First-principles data

cubic BaSrLuAsO₆ (F4̄3m)
functional: WC
remark: doubtful: it includes the strain energy of another functional's geometry
formation energy referenced to the Fm3̄m phases of Ba₂LuAsO₆ and Sr₂LuAsO₆: 4.689 meV per atom

orthorhombic Sr₂Y₂CuAgSe₆ (Amm2)
functional: DFT (PBEsol)
ΔEf: -1.56 eV/atom

trigonal CoPdSn₂ (P3̄m1)
functional: r2SCAN meta-GGA
ρ_calc: 9.120 g/cm³
average nearest-neighbor distance ⟨dNN⟩: 2.614 Å
lattice parameter a: 3.957 Å
cell parameter along the c axis: 5.408 Å
mean distance d_avg of the 8 nearest atoms from the Pd site: 2.725 Å

monoclinic TiNi₄Ga (C2/m)
functional: r²SCAN+rVV10
calculated band-gap energy: 0.00 eV

rhombohedral Ga₂Al₃N₅ (R3m), at p = 2 GPa
functional: r2SCAN meta-GGA
remark: without LO-TO splitting
highest Γ-point phonon frequency: 862 cm⁻¹

Cs2OsO2F4 (C2/m)
functional: WC
ΔEf: -2.09 eV/atom

hexagonal lanthanum yttrium oxide (LaYO₃) (P6̄m2)
functional: PET-MAD-S 1.6 (machine-learned potential)
average volume per atom: 20.6 Å³/atom

cubic TaRuCu₄ (F4̄3m)
functional: r2SCAN meta-GGA
ΔEf: -0.03 eV/atom

PbSi7 (Cmm2)
functional: DFT (PBEsol)
mean density of states in a window of roughly ±0.2 eV centred on EF: 0.116 states/eV per atom
GH: 33.39 GPa
E_VRH: 86.76 GPa
νH: 0.299
longitudinal wave velocity of the polycrystalline aggregate: 5.691 km/s
polycrystalline shear wave velocity: 3.046 km/s

tetragonal tellurium dioxide (TeO₂) (P4₂/mbc)
functional: rVV10
highest Γ-point phonon frequency of the simulation cell: 742.6 cm⁻¹

cubic GeF₃ (Fm3̄m)
functional: DFT (PBEsol)
lowest optical phonon frequency at Γ (imaginary shown as negative): -43.90 cm⁻¹
average electronic part of the relative permittivity: 2.591
static refractive index n(0) averaged over directions: 1.610
birefringence (ne − no): 0.000

trigonal lutetium oxide (Lu₂O₃) (P3̄m1), at p = 8 GPa
functional: r2SCAN meta-GGA
lattice parameter a: 3.530 Å
cell parameter along the c axis: 5.615 Å
ρ_calc: 10.91 g/cm³
average nearest-neighbor distance ⟨dNN⟩: 2.192 Å
mean distance d_avg of the 7 nearest atoms from the Lu site: 2.287 Å
measured: Lu2O3 (Ia-3) at ambient pressure: density 9.4 g/cm³ (powder)

orthorhombic Tl₂SCl₆ (Immm)
functional: DFT (PBEsol)
bulk modulus K: 20 GPa

monoclinic MgCu₂SnSSe₃ (Cm)
functional: DFT (PBEsol)
remark: doubtful: the gap is so narrow that the bands may be crossed or inverted
calculated band-gap energy: 0.03 eV

monoclinic Hf₂NiS₄ (Cm)
functional: r²SCAN+rVV10
ΔEf: -1.61 eV/atom

orthorhombic TaWCoRu₅ (Immm)
functional: OFR2
average volume per atom: 13.8 Å³/atom